DFT results

compound & space group & case & functional & remark & result \\
\hline
(0001)-oriented α-Al$_2$O$_3$ with its surface hydroxylated to 15.3 bridging OH per nm² & - & C atom (in C4H10AlO; bonded to H, O and 2 C) of the adsorbed product of the step O-H* + AlMe2(OiPr) → O-AlMe(OiPr)* + CH4, surface coverage 0.73 nm⁻² & PBEsol ΔSCF on r²SCAN+rVV10 geometries & not checked against measurements; the product may have lower forms & ΔE$_B$(C 1s) relative to C bound to H, O and 2 C in the free Me2Al(OiPr) molecule -1.70 eV \\
bilayer of a-HfO$_2$ on top of a-Al$_2$O$_3$ & - & O atom (bonded to 3 Al at 1.74 to 1.85 Å; 2.4 Å from the defect's centre; 3.0 Å into the amorphous Al2O3 from the interface) at an O vacancy (charge 0; 1.9 Å into the amorphous Al2O3 from the interface) in a stack & PBEsol ΔSCF on HSE06 geometries & atoms' shifts narrowly missed their lab check; one small model of the interface & O 1s core-level shift with respect to the mean binding energy in the interior of a-Al$_2$O$_3$ without the defect -0.04 eV; O 1s binding energy shift due to initial-state effects, relative to the line averaged over the interior of the amorphous Al$_2$O$_3$ before the defect is introduced -0.08 eV; final-state contribution to the O 1s core-level shift relative to the mean line inside defect-free amorphous Al$_2$O$_3$ 0.04 eV \\
(10$\bar{1}$0) surface of AlN, capped with one NH$_2$ per top-layer Al and one H per top-layer N, after uptake of 2.2 HF per nm² & - & removal of one surface atom as NH3(g), 0.93 nm^2 surface supercell & RPBE//r²SCAN+rVV10 & not checked against measurements; an upper bound & lowest removal energy found among the sites, with any ligands supplied by the surface 0.07 eV \\
Ca-Hf co-doped wurtzite Al$_{0.75}$Sc$_{0.25}$N with 4.17% Ca and 4.17% Hf on the cation sites & - & stress-free, single Al$_{32}$Sc$_{12}$Hf$_2$Ca$_2$N$_{48}$ special quasirandom structure, collective polarization reversal through the hexagonal-BN-like intermediate & GGA-PBEsol & not checked against measurements & activation barrier for ferroelectric switching 70.6 meV per formula unit; E$_{reversed}$ − E$_{initial}$ (dopants fixed in place) 17.2 meV per formula unit; c-axis spontaneous polarization, half the polarization change on switching 108.0 μC/cm² \\
Th substituting for Ir at the Σ5 (210)[001] symmetric tilt grain boundary in fcc Ir & - & one Th atom per 0.17 nm² of boundary, pulled along its normal at 0 K with the lateral lattice held, 30-site bicrystal 3.9 Å across at its narrowest with boundaries 13 Å apart, strain counted from the clean bicrystal's length, tension positive & r²SCAN & - & stress along the loading direction at 21% strain 22.7 GPa \\
adsorbed I atom on Rh(111) in the presence of preadsorbed ethylcyclopentadienyl (1.9 nm⁻²) & - & cell cross-section 1.57 nm^2 & rev-vdW-DF2 & this method missed its lab check on clean surfaces & adsorption energy ΔE$_{ads}$ (exothermic negative) -3.29 eV \\
Br-Si(100)(2×1) with one Si-Br bond on each dimer atom & - & one impact of a neutral 25 eV Ne atom, normal incidence, aimed 0.1 Å from the highest Si atom, on a line passing 0.77 Å from an Br 2.1 Å above the top and 0.10 Å from an Si at the top, slab at 0 K & RPBE on r²SCAN geometries & not checked against measurements; one trajectory, not a mean & E$_{final}$ − E$_{initial}$ (relaxed slab + outgoing species at rest vs. untouched slab + free projectile) 3.21 eV \\
reaction W((CH3)3CN)2(N(CH3)2)2(g) + 2 SiCl4(g) + 5 H2(g) → WSi2(s) + 2 CH3C(CH2)CH3(g) + 2 CH3NCH2(g) + 8 HCl(g) + 2 NH3(g) & - & - & ωB97M-V with measured sublimation enthalpies and rev-vdW-DF2's formation energy of the solid & this method missed its lab check & ΔH$_{rxn}$(298 K) 6.81 eV \\
amorphous In-Ga-Zn oxide (In:Ga:Zn = 5:1:6) & - & O atom (bonded to 1 In and 2 Zn; 2.08 Å from the defect) at an O vacancy (charge +2; the missing O was bonded to 1 In and 3 Zn; nearest metals Zn at 2.2 Å, In at 2.3 Å, Zn at 2.3 Å, Zn at 2.9 Å and Zn at 3.7 Å) & r²SCAN & such values missed their lab check; a learned potential made the glass; includes a lasting rearrangement of the glass & ¹⁷O quadrupole coupling constant (C_Q) 4.29 MHz; η (EFG) 0.65 \\
gaseous AlC5H15N2 in the saturated vapor over solid Al2(NMe2)4(Me)2 & - & hypothetical molecular crystal isostructural with the Ga analogue, space group P21/c, 4 f.u. per primitive cell, ordered approximation to a disordered crystal & r²SCAN-D4//rev-vdW-DF2 & the same calculation in rev-vdW-DF2 missed its lab check on differences between like compounds; melting and decomposition are ignored; this method overstates metal-organics' vapor pressures, on average over tenfold & vapor mole fraction y$_i$ at P$_{sat}$ = 1 Torr 1.6e-09 \\
the aqueous cleavage of the Ge-Ge bond of GeH2-Ge on an edge of a ten-atom cage cut from germanium and capped with H, as on a (100) face (a cluster model of germanium) by HF & - & 3 further explicit waters, etchant at 1 mol/L, direct path with no adduct & ωB97M-V/SMD//B3LYP-D4 & this method missed its lab check; ωB97M-V's barriers for Ge and SiGe are far above those from measured etch rates & Δ‡G at 25 °C (greatest increase from the reactants or any preceding local minimum) 163.4 kJ/mol; lg(k/s⁻¹) per bond from Eyring theory at 25 °C and c(etchant) = 1 mol/L -15.8; log_10 of the per-bond second-order Eyring rate constant (M⁻¹ s⁻¹) at 25 °C in the dilute limit -15.8 \\
gallium(III) nitride & - & defect pair of N-site F and Ga-site Fe, charge +2, spin 5/2, about Cs symmetry, nucleus: Fe with 3 N at 1.91 to 1.92 Å and 1 F at 2.10 Å, part of the defect and with the most spin & HSE & - & ∫(ρ↑ − ρ↓) dV over the atom's Voronoi cell 4.139 electrons; s contribution to the site's PAW-sphere spin magnetisation 0.032 electrons; atomic p spin population ρ$_p$ (PAW sphere) 0.085 electrons; d-projected spin magnetization within the atom's PAW sphere 3.929 electrons \\
cubic aluminium & Fm$\bar{3}$m, no. 225 & substitutional Rh dopant & RPBE on r²SCAN geometries & not checked against measurements & dissolution energy of Rh, referenced to bulk Rh -2.00 eV \\
hydroxylated monoclinic HfO2(-111), with 2.3 terminal OH and 2.3 bridging OH per nm² & - & surface O atom (bonded to H and Hf, and to Al of the adsorbate; 0.3 Å above the adsorbate-free surface's top heavy atom) beside intact adsorbed AlMeCl2, coverage 0.76 per nm² & r²SCAN ΔSCF on r²SCAN+rVV10 geometries & its lab check passed, but had no case like this; a bond of the surface opens & O 1s BE (vs. E$_{vac}$ of the adsorbate-free surface, one-point calibration to experiment) 536.96 eV; O 1s BE shift from the substrate signal 1.76 eV; initial-state contribution to the O 1s core-level shift relative to the substrate peak 0.34 eV; final-state contribution to the O 1s core-level shift relative to the substrate peak 1.42 eV \\
near-interfacial O vacancy in the Al$_2$O$_3$/InP(001) heterostructure (In-terminated substrate) & - & 0.1 Å into the amorphous Al2O3 from interface 1, the upper cation-terminated (001) face of InP against Al2O3, total charge 0, reaction: the O vacancy + H2 → 2 H on its cations & r²SCAN & one path at one site in one model; not checked against measurements & initial-state energy, E$_{IS}$, with the lone neutral site and H$_2$ in the gas phase as the energy zero 0.74 eV; TS energy referenced to the separated reactants, neutral site and gas-phase H$_2$ 1.64 eV \\
Ge-O bond scission of GeF$_3$-OSi(OH)$_3$ by water in aqueous solution, as a cluster model of Ge silicate & - & in neat water with 3 additional explicit waters, associative route & r²SCAN-D4/SMD//B3LYP-D4 & this method missed its lab check & free energy of the pre-reaction complex with respect to the isolated reactants at 25 °C -1.7 kJ/mol; activation free energy from the separated reactants to the first transition state (Ge–O bond formation) at 25 °C 3.8 kJ/mol; ΔG(INT1, adduct) at 25 °C relative to separated reactants -38.4 kJ/mol; G$_{rel}$(TS2) at 25 °C (Ge–O bond making, isolated reactants = 0) -27.5 kJ/mol; free energy of intermediate 2 (an adduct) with respect to the isolated reactants at 25 °C -68.2 kJ/mol; ΔG(TS3, 2 H transfers) vs. separated reactants at 25 °C -43.2 kJ/mol \\
β-Si$_3$N$_4$(0001) functionalized with OH at 6.0/nm² and NH at 6.0/nm² & - & loss peak (mostly the N-H stretch of hydrogen-bonded NH bonded to two Si) in the infrared difference spectrum (after less before, reacting groups only, field normal to the surface, 20 cm-1 line width) of the step O-H* + Hf(NMe2)4 → O-Hf(NMe2)3* + HNMe2, supercell cross-section 1.5 nm² & r²SCAN+rVV10 & such values missed their lab check in r2SCAN+rVV10; the product may have lower forms & harmonic frequency 3406 cm^-1 \\
RuO$_4$ on Si$_{0.5}$Ge$_{0.5}$(100) where every dimer has OH on its Si atom and H on its Ge atom, these alternating sides along the row & - & coverage 0.82 per nm², reacted: split into RuO2 (on Ge and Si), O (on Si) and O (on Ge and Si), 2 Ru-O bonds opened & rev-vdW-DF2//r²SCAN+rVV10 & not checked against measurements; one random arrangement of the alloy; other products may be lower & adsorption energy with surface reaction, referenced to the gas-phase molecule (exothermic negative) -5.98 eV \\
Ag & Fm-3m & Cd on Ag's site at the coherent twin boundary on (111), relative to its site in the bulk & r²SCAN (VASP) & not checked against measurements & site energy ΔE in a hexagonal (ABA) stacking environment, 0.0 Å from the central plane of the planar defect -0.011 eV; relative energy of the site with local cubic stacking at a distance of 2.4 Å from the middle of the fault -0.003 eV; relative energy of the site with local cubic stacking at a distance of 4.8 Å from the middle of the fault -0.001 eV \\
surface reaction CH$_3$OH_ads → CH$_2$OH_ads + H_ads on Ru(0001) with 2.9 × 10¹⁴ cm⁻² of preadsorbed PF$_3$ & - & cell cross-section 1.02 nm^2 & harmonic transition-state theory on r²SCAN+rVV10//rev-vdW-DF2 & the same calculation in rev-vdW-DF2 missed its lab check on clean surfaces' barriers; any barrier to entering the layer is left out & log10 γ (reaction probability per gas-phase collision with the surface, no blocking by the layer, 300 °C) -0.3 \\
cassiterite (stannic oxide) & - & Sn-site Pd, net charge +1, spin state S = 1/2, defect symmetry ~C2v & r²SCAN on HSE06 geometries & - & total net spin on oxygen atoms 0.77 electrons; total net spin on palladium atoms 0.25 electrons; total net spin on tin atoms -0.02 electrons \\
IrSi & Pnma & dissolved Ta, rich limits set by the pure elements or spontaneous vacancies, ignoring other compounds & PBEsol on r²SCAN geometries & the same calculation in r2SCAN missed its lab check; this route is in doubt & activation energy for Ir-vacancy-mediated diffusion at equilibrium under Ir-rich conditions, referenced to the most stable site 5.71 eV; equilibrium activation energy Q for diffusion via Ir vacancies in the Si-rich limit, measured from its lowest-energy site 3.47 eV \\
glassy Ga$_2$O$_3$ & - & O atom (bonded to 2 Ga at 1.77 to 1.79 Å), non-defective cell, melt-quench realization 7 & HSE06 on r²SCAN geometries & such values missed their lab check; a learned potential made the glass & ¹⁷O quadrupole coupling constant (C_Q) -6.69 MHz \\
anatase-structured TiO$_2$–SnO$_2$ ordered as a (100) superlattice & - & alternating 2 and 2 cation planes, zero stress & r²SCAN+rVV10 & not checked against measurements & energy relative to 0.5 anatase TiO2 + 0.5 rutile SnO2 224.3 meV per formula unit \\